First-principles data

r²SCAN run on LaAlGe3 (R-3m) finished: net magnetic moment μ = 0.00 Bohr magnetons per atom
r2SCAN+rVV10 run on SnMoO5 (P21/c) finished: atomic volume = 12.1 Å3/atom